First-principles data

With LAK on r²SCAN geometries, we obtain for Si-doped BAs (F-43m, 6.25% of B sites substituted, 2.3×10²¹ cm⁻³) (periodic array of neutral dopants, at the undoped r2SCAN lattice, no spin-orbit coupling) (remark: the same calculation in HSE06 missed its lab check; the Fermi level is uncertain) an εF − εv of 2.029 eV.
With LAK on r²SCAN geometries, we obtain for InAlP2 (P-4m2) with Se on 3.12% of the P sites (6.8×10²⁰ cm⁻³) (ordered alloy, periodic array of neutral dopants, at the undoped r2SCAN lattice, no spin-orbit coupling) (remark: the same calculation in HSE06 missed its lab check; the sampled k-points may miss some valleys) an εF − εv of 2.567 eV, a m*_opt (electrons) of 0.463 m_e and an intraband plasma frequency of 1.42 eV.
Calculations on InGaZnO4 (R3m) with Zr on 4% of the Zn sites (4.9×10²⁰ cm⁻³) (crystal with Ga and Zn in separate layers, periodic array of neutral dopants, at the undoped r2SCAN lattice, no spin-orbit coupling) with TASK on r²SCAN geometries (remark: the same calculation in HSE06 missed its lab check) yield an εF − εv of 3.685 eV, a blue shift of the absorption edge of 1.023 eV, a m*_opt (electrons) of 0.421 m_e and an intraband plasma frequency of 1.79 eV.
Calculations on InGaZnO4:Ta (R3m) at a doping concentration of 4.9×10²⁰ cm⁻³ (4% of Ga replaced) (crystal with Ga and Zn in separate layers, periodic array of neutral dopants, at the undoped r2SCAN lattice, no spin-orbit coupling) with LAK on r²SCAN geometries (remark: the same calculation in HSE06 missed its lab check) yield an εF − εv of 3.066 eV, a blue shift of the absorption edge of 1.098 eV, a m*_opt (electrons) of 0.422 m_e and an intraband plasma frequency of 1.79 eV.
With r2SCAN, we obtain for cubic BN (F-43m) with S at 6.25% of the N positions and a dopant density of 5.3 × 10²¹ /cm³ (periodic array of neutral dopants, at the undoped r2SCAN lattice, no spin-orbit coupling) (remark: the same calculation in HSE06 missed its lab check; the Fermi level is uncertain) an εF − εv of 5.548 eV.
With HSE06 on r²SCAN geometries, we obtain for Cl-substituted α-Ga2O3 (R-3c) ([Cl] = 2.6×10²¹ cm⁻³, 4.17% of O sites) (periodic array of neutral dopants, at the undoped r2SCAN lattice, no spin-orbit coupling) (remark: this method missed its lab check) an εF − εv of 6.329 eV, a m*_opt (electrons) of 0.506 m_e and an intraband plasma frequency of 2.66 eV.
With TASK on r²SCAN geometries, we obtain for crystalline InGaZnO4 (R3m) at a substitutional Sc doping level of 1.4×10²¹/cm³ (Zn-site fraction 11.1%) (crystal with Ga and Zn in separate layers, periodic array of neutral dopants, at the undoped r2SCAN lattice, no spin-orbit coupling) (remark: the same calculation in HSE06 missed its lab check) an εF − εv of 4.051 eV, a blue shift of the absorption edge of 1.396 eV, a m*_opt (electrons) of 0.481 m_e and an intraband plasma frequency of 1.98 eV.
With TASK on r²SCAN geometries, we obtain for Zn2SnO4 (P4122):Ce_Zn 6.25%, 1.5×10²¹ cm⁻³ (periodic array of neutral dopants, site beside 4 O, at the undoped r2SCAN lattice, site symmetry 2, no spin-orbit coupling) (remark: the same calculation in HSE06 missed its lab check) an εF − εv of 4.223 eV, a blue shift of the absorption edge of 1.329 eV, a m*_opt (electrons) of 0.501 m_e and an intraband plasma frequency of 2.06 eV.
With TASK on r²SCAN geometries, we obtain for GaN (P63mc) at a doping level of 1.2×10²¹ cm⁻³ (2.78% substitution of Ga by Ti) (periodic array of neutral dopants, at the undoped r2SCAN lattice, site symmetry m, no spin-orbit coupling) (remark: the same calculation in HSE06 missed its lab check; another form is close in energy, and other methods may prefer it; dopant states pin the Fermi level, so the carrier count is an estimate) an εF − εv of 3.376 eV and a blue shift of the absorption edge of 0.417 eV.
With HSE06 on r²SCAN geometries, we obtain for GaAlAs2 in the P-4m2 structure with 6.25% substitution of Al by Si (6.8×10²⁰ cm⁻³) (ordered alloy, periodic array of neutral dopants, at the undoped r2SCAN lattice, no spin-orbit coupling) (remark: this method missed its lab check; the sampled k-points may miss some valleys) an εF − εv of 2.182 eV, a blue shift of the absorption edge of 0.315 eV, a m*_opt (electrons) of 0.329 m_e and an intraband plasma frequency of 1.69 eV.
With r2SCAN, we obtain for bulk BAs (F-43m) in which 1.56% of the boron sites are occupied by tin (impurity density 5.7×10²⁰ cm⁻³) (periodic array of neutral dopants, at the undoped r2SCAN lattice, no spin-orbit coupling) (remark: the same calculation in HSE06 missed its lab check) an εF − εv of 1.479 eV, a m*_opt (electrons) of 0.335 m_e and an intraband plasma frequency of 1.53 eV.
With TASK on r²SCAN geometries, we obtain for bulk GaSb (F-43m) in which 1.56% of the gallium sites are occupied by tin (impurity density 2.7×10²⁰ cm⁻³) (periodic array of neutral dopants, at the undoped r2SCAN+rVV10 lattice, no spin-orbit coupling) (remark: the same calculation in HSE06 missed its lab check; the sampled k-points may miss some valleys) an εF − εv of 1.308 eV, a blue shift of the absorption edge of 0.436 eV, a m*_opt (electrons) of 0.159 m_e and an intraband plasma frequency of 1.54 eV.
With LAK on r²SCAN geometries, we obtain for α-Ga2O3 (R-3c) with Zr on 1.56% of the Ga sites (6.5×10²⁰ cm⁻³) (periodic array of neutral dopants, at the undoped r2SCAN lattice, no spin-orbit coupling) (remark: the same calculation in HSE06 missed its lab check) an εF − εv of 4.742 eV, a m*_opt (electrons) of 0.383 m_e and an intraband plasma frequency of 1.53 eV.
With r2SCAN, we obtain for InAlP2, P-4m2 phase, with 1.56% of P replaced by S (3.4 × 10^20 cm^-3) (ordered alloy, periodic array of neutral dopants, at the undoped r2SCAN lattice, no spin-orbit coupling) (remark: the same calculation in HSE06 missed its lab check; the sampled k-points may miss some valleys) an εF − εv of 2.078 eV, a m*_opt (electrons) of 0.438 m_e and an intraband plasma frequency of 1.03 eV.
Calculations on InAlP2 in the P-4m2 structure with 3.12% substitution of In by Si (3.4×10²⁰ cm⁻³) (ordered alloy, periodic array of neutral dopants, at the undoped r2SCAN lattice, no spin-orbit coupling) with TASK on r²SCAN geometries (remark: the same calculation in HSE06 missed its lab check; the band is ill-defined at some k-points; the sampled k-points may miss some valleys) yield an εF − εv of 2.512 eV, a m*_opt (electrons) of 0.558 m_e and an intraband plasma frequency of 0.917 eV.
Calculations on wurtzite CdS (P63mc) with Al on 2.78% of the Cd sites (5.5×10²⁰ cm⁻³) (periodic array of neutral dopants, at the undoped r2SCAN+rVV10 lattice, no spin-orbit coupling) with HSE06 on r²SCAN geometries (remark: this method missed its lab check) yield an εF − εv of 3.098 eV, a blue shift of the absorption edge of 1.035 eV, a m*_opt (electrons) of 0.356 m_e and an intraband plasma frequency of 1.47 eV.